We ran HSE on a H–W defect pair (H(i)–W(Hf)) in monoclinic HfO2 (total magnetic moment 2 μB for q = -1 and 1 μB for q = -2, metastable configuration at q = -2) (remark: the host also self-traps holes; such energies were too low in their lab check) and found that its vertical luminescence energy for valence-band hole capture, initial defect charge -2 is 4.36 eV.

When the aqueous cleavage of the B-O bond of B(OH)2-OPO(OH)2 (a cluster model of borophosphosilicate glass) by H3PO4 (3 further explicit waters, etchant at 1 mol/L, associative path) is calculated with ωB97M-V/SMD//B3LYP-D4 (remark: this method missed its lab check), the ΔGPC relative to isolated reactants (T = 25 °C) is 0.8 kJ mol⁻¹.

When the etch step (*O)3Si(OH) + HF(g) + NH3(g) → (*O)2SiF(OH) + *OH + NH3(g) (HF breaking the Si-O back bond, with NH3 as the proton's relay) on noncrystalline SiO2 with a mixed termination of Me3SiO (2.1 per nm²) and OH (2.1 per nm²) (at the Si atom initially coordinated to four O atoms at 1.60, 1.61, 1.62 and 1.65 Å, breaking the 1.61 Å bond, 1.45 nm² supercell) is calculated with HSE06-D3(BJ)//r²SCAN+rVV10 with a CCSD(T) cluster correction (remark: not checked against measurements; a proton is already shared or passed in the adsorbed state; one patch of a glass that a learned potential made; one site of one small amorphous model), the total adsorption energy of the two co-adsorbed reactants (negative for exothermic adsorption) is -1.20 eV.

When monoclinic (P21/c) HfO2 with Mg on 6.25% of the cation sites and Mo on 6.25% of the cation sites (stress-free, one quasi-random Hf28Mg2Mo2O64 cell) is calculated with HSE (remark: not checked against measurements), the calculated band-gap energy (counting any defect levels) is 3.21 eV.

When the etch reaction SnF4(s) + CF3COOH(g) → SnF3(CF3COO)(g) + HF(g) of bulk SnF4 (I4/mmm) is calculated with ωB97M-V//r²SCAN+rVV10 (remark: only r2SCAN+rVV10 has a lab check's verdict), the energy of the overall reaction per atom removed is 1.94 eV.

We ran r²SCAN on an O atom (neighbours In at 2.06 Å (which has 5 O), In at 2.08 Å (5 O), In at 2.17 Å (4 O); 2.54 Å from the defect) at interstitial H (charge -1; as H on metal; nearest metals In at 1.9 Å, Zn at 2.0 Å, In at 2.2 Å, In at 3.0 Å and In at 3.4 Å) in amorphous In-Zn-O with In:Zn = 1:1 (remark: not checked against measurements; a learned potential made the glass; usually not the lowest form at this charge; includes a lasting rearrangement of the glass; without the cell's charged background, about 0.2 eV higher per unit of positive charge; with the core hole its sign may differ) and found that its O 1s binding energy shift in the initial-state approximation, relative to the O mean in the pristine film is -0.32 eV and its ΔEB(O 1s, initial state) with respect to the same site in the defect-free cell is -0.53 eV.

We ran PBEsol on HSE06 geometries on a Ti–P defect pair (TiHf–PSi) in zircon-type HfSiO4 (charge 0, spin 1/2, about C2v symmetry, nucleus: P with 4 O at 1.52 to 1.56 Å, part of the defect, 3.22 Å from the atom with the most spin) and found that its atomic spin population (Voronoi partitioning) is 0.002 electrons.

We ran optB88-vdW//rev-vdW-DF2 on AlCl adsorbed on Rh(100) (remark: the same calculation in rev-vdW-DF2 missed its lab check) and found that its adsorption energy (negative values indicate binding) is -3.72 eV and its energy of formation from Al(s), HCl(g) and H2(g) is -3.52 eV.

We ran PBEsol on HSE06 geometries on a Mn-for-La substitution (MnLa) in A-La2O3 (charge +1, spin 3/2, about Cs symmetry, nucleus: Mn with 4 O at 1.76 to 1.83 Å, part of the defect and with the most spin) (remark: this charge is never the stable one) and found that its atomic spin population (Voronoi partitioning) is 2.533 electrons.

We ran r²SCAN on P_Rh at the RhAl(110)/α-quartz SiO2(0001) coincidence interface with O-terminated SiO2 (Γ = 1/1.25 atoms/nm², 10:6 interface supercell, twisted by 0°, SiO2 lattice strained 0.9% and -1.1%) (remark: not checked against measurements; an idealized interface, with no sites tried inside the SiO2; the partner has distorted; a lower, rearranged form isn't counted; the conductor would break within itself first; the fracture surfaces are metastable; the bare oxygen-rich face may have a lower form) and found that its E_seg^FS, substitutional solute from bulk RhAl to the RhAl fracture surface (negative = bound) is -4.56 eV.

We ran RPBE on Ta diffusion along the (20-21)[1-210] symmetric tilt grain boundary in hcp Ru (remark: the same calculation in r2SCAN missed its lab check) and found that its migration energy of the substitutional tantalum–ruthenium vacancy complex along [1-210] is 1.90 eV and its migration energy of the substitutional tantalum–ruthenium vacancy complex along [10-1-4] is 2.99 eV.

We ran HSE06-D3(BJ)//r²SCAN+rVV10 on the etch step (*Ge)GeHCl2 + H2O(g) → *GeH + GeHCl2(OH)(g) (H2O breaking the last Ge-Ge back bond) on slab of Ge(111) whose top-layer atoms are each capped with one H (supercell cross-section 1.25 nm²) (remark: its k-points omit Γ, so the gap may be too wide) and found that its calculated gap between the highest occupied and lowest unoccupied levels of the thin slab before reaction, including surface states is 1.82 eV, its highest occupied orbital energy of the initial slab on the absolute vacuum scale is -5.32 eV, its energy of the lowest unoccupied state of the initial slab, referenced to vacuum is -3.50 eV, its calculated gap between the highest occupied and lowest unoccupied levels of the thin slab at the TS, including surface states is 1.79 eV, its calculated gap between the highest occupied and lowest unoccupied levels of the thin slab, surface states included, after the step and loss of any gaseous product is 1.82 eV and its E_HOMO − E_vac of the slab (after the step, any gaseous product desorbed) is -4.87 eV.

When AlH(CH3)2 on NiAl(110) with mixed Al/Ni termination and a Me-amd precoverage of 3.0 per nm² (1.64 nm² cell, Me-amd: N,N'-dimethylacetamidinate) is calculated with RPBE//rev-vdW-DF2 (remark: a rough estimate, and no saddle), the penetration barrier through the adlayer, relative to the gas-phase molecule is 0.89 eV.

When substitutionally doped 2H-WSe2 (P63/mmc, F on Se, site fraction 6.25%, N_F = 2.0×10²¹ cm⁻³) (no SOC, bulk layered, periodic neutral dopants at the undoped r2SCAN+rVV10 lattice constants, m site) is calculated with TASK on r²SCAN+rVV10 geometries (remark: not checked against measurements; another form is close in energy, and other methods may prefer it; one dopant per cell can't show mixed charge states), the number of mobile carriers per dopant in the bands of the host is 0.00.

When N adatom on clean InAs(110) (coverage of 0.64 × 10¹⁴ cm⁻²) is calculated with r²SCAN+rVV10 (remark: this method missed its lab check; a bond of the surface opens), the E_ads (negative for stable adsorption) is -2.78 eV and the Ead referenced to 0.5 N2 is 2.01 eV.

When Sr/Mo co-substituted Pca2₁ ZrO2 (Sr on 6.25% of cation sites, Mo on 6.25% of cation sites) (stress-free, Zr28Sr2Mo2O64 SQS supercell, one configuration) is calculated with GGA-PBEsol (remark: not checked against measurements), the calculated band-gap energy (counting any defect levels) is 2.00 eV.

When a C–Be defect pair (CB–BeB) in hexagonal BN (at the measured lattice, charge 0, Cs symmetry, atom: the defect's C, with 3 N as neighbours) is calculated with r²SCAN, the Einstein frequency along the stiffest axis (all other atoms fixed) is 1268 cm^-1, the second-highest vibrational wavenumber from the single-atom partial Hessian (all other atoms frozen) is 1153 cm^-1 and the lowest vibrational wavenumber from the single-atom partial Hessian (all other atoms frozen) is 694 cm^-1.

When the reaction CH3OH* → CH2OH* + H* on Ir(211) precovered with 1.6 (MeCp) per nm² (1.82 nm² cell) is calculated with harmonic transition-state theory on optB88-vdW//rev-vdW-DF2 (remark: the same calculation in rev-vdW-DF2 missed its lab check on clean surfaces' barriers), the log10 k_fwd (s⁻¹) at 200 °C is 6.3, the log10 k_fwd (s⁻¹) at 300 °C is 7.3, the log10 k_fwd (s⁻¹) at 400 °C is 8.1 and the base-10 logarithm of the per-site reverse rate constant in s⁻¹ at 300 °C and unit coverages is 2.0.

When a Nb-for-Zr substitution (NbZr) in monoclinic ZrO2 (charge 0, spin 1/2, about C1 symmetry, nucleus: Nb with 7 O at 2.00 to 2.27 Å, part of the defect and with the most spin) is calculated with PBEsol on HSE06 geometries (remark: not checked against measurements), the ⁹³Nb quadrupole coupling constant e²Qq/h is 105 MHz.

We ran rev-vdW-DF2 on dissociation of adsorbed AlH(CH3)2Cl into Al(CH3)2Cl* and H* on Al-terminated Ni2Al3(10-11) and found that its Al-H separation at the saddle point for the dissociating bond is 2.74 Å, its TS imaginary mode frequency with a frozen slab (absolute value) is 338 cm^-1, its q_ads(TS), net Bader charge is -1.30 e and its ZPE correction to Ea,fwd is -0.08 eV.

We ran optB86b-vdW on a bilayer of GaSe-type GaInSe2 (Se-In-Ga-Se from the bottom) on ZrSe2 in AbC CbbC stacking (sites lettered from the bottom, anions in capitals, strained to a common lattice) (remark: not checked against measurements) and found that its change in electrostatic potential from the bottom vacuum to the top vacuum is 367.1 mV.

When the band of the umbrella of CH3 bonded to Si (3 modes per cell) at the reacting site after the step O-H* + SiMe3(NMe2) → O-SiMe3* + HNMe2 on hydroxylated bixbyite Y2O3(111), with 3.1 bridging OH per nm² (1.9 nm² cell) is calculated with GGA-PBEsol (remark: not checked against measurements; the product may have lower forms), the IR intensity per cell from the dynamic dipole normal to the surface is 25 km/mol.

We ran r²SCAN+rVV10 on the reaction Se-Se + CH3OH → Se-OCH3 + H-Se of one molecule with one Se-Se bond in amorphous phase of GeSe2 (at one 2.35 Å bond picked as typical, with the attacked Se bonded to 1 Se and 1 Ge, and the leaving Se to 1 Se and 1 Ge at an angle of 100° to the bond, with the molecule beside it, before it reacts) (remark: a learned potential made the glass) and found that its Bader effective charge of the Se being attacked is -0.23 e, its leaving Se Bader charge is -0.19 e, its partial charge (Bader) on the molecule's O is -1.18 e and its Bader charge of the transferred hydrogen is 0.59 e.

When monoclinic (P21/c) Hf0.5Zr0.5O2 with Ti on 12.5% of the cation sites (clamped to the polar phase's (111) plane at +2% biaxial strain, in its own lowest orientation, one quasi-random Hf14Zr14Ti4O64 cell) is calculated with GGA-PBEsol (remark: not checked against measurements), the relative energy (polar Pca2_1 film = 0) is -22.6 meV per formula unit.